- 2H-MoTe2 (P63/mmc) with O on 2.08% of the Te sites (5.4×10²⁰ cm⁻³), bulk layered crystal, periodic array of neutral dopants, at the undoped r2SCAN+rVV10 lattice, no spin-orbit coupling: LAK on r²SCAN+rVV10 geometries (remark: not checked against measurements) calculated band gap of the undoped host 0.941 eV, calculated gap between the doped cell's filled and empty bands (at the sampled k-points) 0.894 eV
- arsenic-doped CdTe (F-43m) with a dopant concentration of 4.5×10²⁰ atoms/cm³ (3.12% of the tellurium replaced), periodically arranged neutral impurities, cell dimensions from r2SCAN+rVV10 for the undoped crystal, no spin-orbit interaction: TASK on r²SCAN geometries (remark: not checked against measurements) calculated band gap of the undoped host 1.981 eV
- Zn<sub>2</sub>SnO<sub>4</sub> (P<sub>4122</sub>) with Si replacing 6.25% of the Zn atoms, i.e. 1.5×10²¹ Si atoms per cm³, r2SCAN cell dimensions of the dopant-free crystal, periodic neutral dopants on 4-coordinate sites with O ligands, local point group 2, spin-orbit effects excluded: HSE06 on r²SCAN geometries (remark: not checked against measurements) calculated band gap of the undoped host 3.226 eV